Calculations on rutile-structured TiO2 with 2 yttrium substituted for titanium and 1 missing oxygen atom per 8 formula units (lowest arrangement found, (110) film clamped to the lattice of SnO2, space group Imm2, the ideal rutile cell's axes a ≤ b) with GGA-PBEsol (remark: not checked against measurements; for one orientation of the dopants; the film keeps a shear from its dopants' order) yield an a-axis length of 4.724 Å, a b lattice parameter of 4.724 Å and a unit-cell dimension c of 3.218 Å.